Calculations on the aqueous cleavage of the Si-Sn bond of SiH2(OH)-SnH3 (a cluster model of SiGeSn) by water (3 further explicit waters, in pure water, direct path with no adduct) with ωB97M-V/SMD//B3LYP-D4 (remark: this method missed its lab check) yield an electronic energy of the reactant complex relative to the separated reactants of -32.0 kJ/mol, an electronic energy of the first transition state relative to the separated reactants (Si-O forms, Si-Sn breaks and H transfer) of 19.7 kJ/mol, an electronic energy of the intermediate relative to the separated reactants (with the bond broken and a new group on the center) of -24.0 kJ/mol, an electronic energy of the second transition state relative to the separated reactants (H transfer) of -3.1 kJ/mol and an electronic energy of the product complex relative to the separated reactants of -106.5 kJ/mol.

With BEEF-vdW on rescaled rev-vdW-DF2 geometries, we obtain for I in place of one W atom 3.1 Å below the Si-terminated tetragonal WSi2(112) surface (remark: the same calculation in rev-vdW-DF2 missed its lab check on pure metals; metastable, as a structure with a displaced host atom lies over 1 eV lower; reference state: metastable, as a structure with a displaced host atom lies lower) a segregation energy (from the like site 5.1 Å deep, negative if this site is favored) of -1.21 eV.

With PBEsol + Boltzmann transport, we obtain for fcc-Ir(100) with post-deposition-annealed C, 7.6 atoms/nm² placed at random (mean of 2 samples, 118 Å² surface cell) (remark: the same calculation in r2SCAN missed its lab check) a diffuseness 1 - p of electron scattering (share of drift momentum lost, 0 if specular) of 0.683 and an added resistivity times thickness per surface of a thick film of 5.01 μΩ cm nm.

Calculations on an O atom (bonded to 4 In; 3.99 Å from the defect) at an O vacancy (charge +2; the missing O was bonded to 3 In and 1 Zn; nearest metals Zn at 2.1 Å, In at 2.2 Å, In at 2.8 Å, In at 2.9 Å and Ga at 3.1 Å) in In-Ga-Zn oxide (amorphous, 2:1:1 metal atomic ratio) with r²SCAN (remark: such values missed their lab check; a learned potential made the glass; includes a lasting rearrangement of the glass) yield a quadrupole coupling C_Q of ¹⁷O of -1.24 MHz and a field-gradient asymmetry η of 0.85.

Calculations on an In atom (bonded to 6 O; 2.66 Å from the defect) at an O vacancy holding two H (charge +2; as one H on metal and a hydroxyl; the missing O was bonded to 1 In and 2 Ga; nearest metals In at 1.8 Å, Ga at 1.8 Å, Ga at 2.7 Å, Ga at 2.9 Å and Ga at 3.5 Å) in amorphous In-Ga oxide (In:Ga = 3:1) with r²SCAN (remark: not checked against measurements; a learned potential made the glass; without the cell's charged background, about 0.2 eV higher per unit of positive charge; with the core hole its sign may differ) yield an initial-state In 1s binding-energy shift (relative to its element's mean in the defect-free film) of -0.10 eV and an initial-state In 1s binding-energy shift (relative to the same atom without the defect) of -0.16 eV.

With HSE06, we obtain for cadmium replacing carbon (Cd_{C}) in 4H-silicon carbide [#186] (on the 2b site with 4 Si neighbours at a mean 1.88 Å) (remark: the host's gap may be too narrow) a transition level above valence band (+4/+3) of 0.48 eV, a transition level below conduction band (+4/+3) of 2.66 eV, a transition level above valence band (+3/+2) of 1.01 eV, a transition level below conduction band (+3/+2) of 2.13 eV, a transition level above valence band (+2/+1) of 1.42 eV and a transition level below conduction band (+2/+1) of 1.72 eV.

With r²SCAN on r²SCAN+rVV10 geometries, we obtain for a surface Ga atom (bonded to H and 3 O; 0.9 Å below the adsorbate-free surface's top heavy atom) beside reacted trisilylamine (split into H8NSi3 (on O) and H (on Ga)) on amorphous InGaZnO4 surface with OH at an areal density of 6.9 nm⁻² (coverage 0.86 per nm²) (remark: one small patch, and a learned potential made the glass; the surface is metastable, as it has a lower form; other products may be lower) a Bader charge of Ga (ground state) of 1.64 e and a Bader charge of Ga (with the core hole, counting its charge) of 2.02 e.

With LAK ΔSCF on r²SCAN geometries, we obtain for a Ga atom (neighbours O at 1.78, 1.84 and 1.85 Å; H at 1.67 Å; nearest metal Ga at 2.76 Å; 1.67 Å from the defect) at an O vacancy holding one H (charge +1; as H on metal; the missing O was bonded to 3 Ga; nearest metals Ga at 1.7 Å, Ga at 2.0 Å, Ga at 2.7 Å, Zn at 3.2 Å and Zn at 3.2 Å) in amorphous ternary oxide containing gallium and zinc in a mole ratio of 1 to 1 (remark: not checked against measurements; a learned potential made the glass; without the cell's charged background, about 0.2 eV higher per unit of positive charge) a core-level Ga 2p binding-energy shift (relative to its element's mean in the defect-free film) of 0.48 eV.

With r²SCAN with an RPA correction, we obtain for the (0001) I2 intrinsic stacking fault in hexagonal ZnS (zinc sulfide) [#186] a fault energy of -7.6 mJ/m².

Calculations on N_O in amorphous In-Zn oxide (In:Zn = 2:1) (at an O site originally bonded to Zn at 2.07 Å, Zn at 2.10 Å, In at 2.17 Å, In at 2.32 Å) with DD-PBE0 (remark: a learned potential made the glass; not checked against measurements, and a related check on crystals missed; one site in one model) yield a transition level below conduction band (+1/-1) of 0.66 eV and a transition level above valence band (+1/-1) of 1.89 eV.

Calculations on rhenium replacing gallium (Re_{Ga}) in beta-gallium oxide (in its lowest form at each charge) with r²SCAN (remark: not checked against measurements) yield a relaxation volume (charge +3, Fermi level at the valence band top) of 5.4 Å³ and a relaxation volume (charge +3, Fermi level at the conduction band bottom) of 27.1 Å³.

With ωB97M-V//ωB97X-D3(BJ), we obtain for the gas-phase ion-pair formation e⁻ + Al(allyl) → Al⁺ + allyl⁻ + e⁻ (remark: not checked against measurements) a thermochemical threshold energy at 0 K of 7.92 eV.

Calculations on HCHO-adsorbed hydroxylated m-HfO2 (-111) surface, 2.3 bridging and 2.3 terminal OH groups/nm² (coverage 0.76 per nm², intact) with HSE06-D3//r²SCAN+rVV10 (remark: not checked against measurements; a bond of the surface opens) yield an adsorption energy (negative if bound) of -1.52 eV.

Calculations on the CFClBr + Br⁻ channel of DEA to gaseous CFClBr2 with r²SCAN-D4//ωB97X-D3(BJ) (remark: not checked against measurements) yield a thermochemical threshold energy at 0 K of -0.94 eV.

Calculations on gaseous GaH3(AsH3) (name: (arsine)trihydridogallium) with binary-encounter-Bethe (BEB) theory on Hartree-Fock orbitals with an ωB97M-V threshold (remark: not checked against measurements) yield a peak total electron-impact ionization cross section of 9.48 Å² and an electron energy at the peak of the ionization cross section of 62 eV.

With harmonic transition-state theory on RPBE//rev-vdW-DF2, we obtain for the reaction C2H6* → 2 CH3* on Al-terminated γ-TiAl(110) a log10 of the forward rate constant in s⁻¹ (200 °C) of -19.4, a log10 of the forward rate constant in s⁻¹ (300 °C) of -13.9, a log10 of the forward rate constant in s⁻¹ (400 °C) of -10.0, a log10 of the backward rate constant in s⁻¹ (300 °C, per site at unit coverages) of -9.1 and a log10 of the reaction probability per collision from the gas (300 °C) of -28.5.

Calculations on the reaction Rh(EtCp)(cod)* → Rh(cyclo[CH2CH2CHCHCH2CHCHCH])(EtCp)* + H* on Rh(211) (cod: 1,5-cyclooctadiene) with harmonic transition-state theory on RPBE//rev-vdW-DF2 (remark: the barrier may be far too high, as the path may not begin at the reactant's lowest pose; the reactant is unbound in this method, so this means little) yield a log10 of the forward rate constant in s⁻¹ (200 °C) of 3.0, a log10 of the forward rate constant in s⁻¹ (300 °C) of 4.6 and a log10 of the forward rate constant in s⁻¹ (400 °C) of 5.8.

With RPBE, we obtain for the 24.7° [110] (-6 6 5)/(-7 7 1) asymmetric tilt grain boundary in CsCl-type RuAl (remark: not checked against measurements) a grain boundary energy of 1.51 J/m².

With r²SCAN, we obtain for the Σ97 (5 5 12)[1-10] symmetric tilt grain boundary in bcc W a radius of the largest interstitial hole, to the nearest nucleus of 2.16 Å.

Calculations on the reaction CH3C(CH3)CHC(CH3)CH3* → Hdmpd* + H* on Ru(10-11) (Hdmpd: 2,4-dimethyl-1,3-pentadiene) with RPBE//rev-vdW-DF2 (remark: the top lies below the separated reactants or products) yield an activation barrier from the adsorbed reactant of -0.07 eV.

With r²SCAN+rVV10, we obtain for the etch step (*N)2(*NH)Si(OH) + HF(g) → (*N)(*NH)SiF(OH) + *NH (HF breaking the Si-N back bond (to *N)) on β-Si3N4(0001) slab capped with 6.0 OH/nm² and 6.0 NH/nm² (1.50 nm² cell) (remark: the surface is metastable, as it has a lower form; charges from the smooth valence density) a total Bader charge of the atoms that came from the gas (with the products adsorbed) of -0.40 e.

With LDA on r²SCAN+rVV10 geometries, we obtain for a t-ZrO2 (101) slab in vacuum (P42/nmc, 6 cation layers) (indexed on a 3.6 × 3.6 × 5.2 Å cell, bare, doped with 2 Gd for Zr and 1 O vacancy per 45 Å² cell, dopants in the second cation layer) (remark: the same calculation in r2SCAN+rVV10 missed its lab check; the doped film is only metastable with the dopants in the middle) a segregation energy from the film's middle (negative if favorable) of -0.397 eV per Gd.

Calculations on wurtzite AlN with 16.7% Mg and 16.7% Si on the cation sublattice ((0001) film at +3% biaxial strain, one quasi-random Al32Mg8Si8N48 cell) with PBEsol (remark: the same calculation in HSE06 missed its lab check) yield a computed band gap (counting any defect levels) of 2.63 eV.

Calculations on Lu3Os [Pnma] (r2SCAN structure, axes c < a < b) with r²SCAN+SOC + Boltzmann transport with a constant relaxation time (remark: the same calculation in r2SCAN missed its lab check on Hall coefficients for a constant mean free path) yield an ordinary weak-field Hall coefficient at 295 K (negative if electron-like) (field along a) of -3.70 ×10⁻¹⁰ m³/C, an ordinary weak-field Hall coefficient at 295 K (negative if electron-like) (field along b) of -15.8 ×10⁻¹⁰ m³/C, an ordinary weak-field Hall coefficient at 295 K (negative if electron-like) (field along c) of -3.12 ×10⁻¹⁰ m³/C and an ordinary weak-field Hall coefficient at 295 K (negative if electron-like) (averaged over directions) of -7.54 ×10⁻¹⁰ m³/C.

With transition-state theory on r²SCAN-D4//PBE0-D3(BJ), we obtain for the gas-phase reaction ZnI2 + H2S → ZnI(SH) + HI (remark: not checked against measurements; the saddle lies below the separated products; the barrier from the reactants' complex may be much higher) a log10 of the rate per molecule in s⁻¹ under 100 Pa of the co-reactant (200 °C) of -0.4, a log10 of the rate per molecule in s⁻¹ under 100 Pa of the co-reactant (300 °C) of 0.4 and a log10 of the rate per molecule in s⁻¹ under 100 Pa of the co-reactant (400 °C) of 0.9.

With r²SCAN-D4//ωB97X-D3(BJ), we obtain for the gas-phase dissociative ionization e⁻ + TiCp(OH) → Ti(OH)⁺ + Cp + 2 e⁻ (remark: not checked against measurements; an electronic state is unsure) a thermochemical threshold energy at 0 K of 10.82 eV.

With PBE0-D3(BJ)//ωB97X-D3(BJ), we obtain for the gas-phase dissociative electron attachment e⁻ + RuCp(SiH3)(CO)2 → RuCp(SiH3)(CO)⁻ (rearranged) + CO (remark: not checked against measurements) a thermochemical threshold energy at 0 K of 0.76 eV.

With r²SCAN (VASP), we obtain for N substituting for Sb at the (110) antiphase boundary in cubic GaSb (gallium antimonide) [#216] (charge 0) a relaxation volume (far from the fault) of -47.2 Å³.

Calculations on NMe3 adsorbed on bare C54-TiSi2(001) (coverage 0.64 per nm², intact) with r²SCAN+rVV10 (remark: the thin slab distorts; the surface is metastable, as it has a lower form) yield a deformation energy of the surface of 0.15 eV, a deformation energy of the adsorbate of 0.07 eV, an interaction energy of the deformed adsorbate and surface of -1.51 eV and a nonlocal dispersion term of the adsorption energy of -0.35 eV.

With PBEsol ΔSCF on r²SCAN+rVV10 geometries, we obtain for a C atom (in C3H7Cl2Si; bonded to 2 H, C and Si) of reacted Si(nPr)Cl3 (split into C3H7Cl2Si (on O) and Cl (with no bond to the surface)) on amorphous Al2O3 surface with OH at an areal density of 7.2 nm⁻² (coverage 0.90 per nm²) (remark: its lab check passed, but had no case like this; one small patch, and a learned potential made the glass; the surface is metastable, as it has a lower form; other products may be lower) a core-level C 1s binding energy (from the vacuum level of the adsorbate-free surface, calibrated to one measured line) of 289.68 eV.

With LDA, we obtain for an R-type MoSe2/WSe2 heterobilayer (MoSe2 on top) with AbA BcB stacking (sites lettered from the bottom, anions in capitals, strained to a common lattice, doped by two symmetric gates, carriers at 300 K, atoms held fixed) (remark: not checked against measurements) a share of the carriers on layer 1 from the bottom with 0.3×10¹³ electrons per cm² of 0.38, a share of the carriers on layer 2 from the bottom with 0.3×10¹³ electrons per cm² of 0.62, a share of the carriers on layer 1 from the bottom with 1×10¹³ electrons per cm² of 0.39, a share of the carriers on layer 2 from the bottom with 1×10¹³ electrons per cm² of 0.61, a share of the carriers on layer 1 from the bottom with 3×10¹³ electrons per cm² of 0.40 and a share of the carriers on layer 2 from the bottom with 3×10¹³ electrons per cm² of 0.60.

With r²SCAN+rVV10//rev-vdW-DF2, we obtain for Al(CH3)Cl* → AlCl* + CH3* on Al/Ni-terminated NiAl(110) (remark: the same calculation in rev-vdW-DF2 missed its lab check) an activation barrier from the adsorbed reactant of 0.73 eV.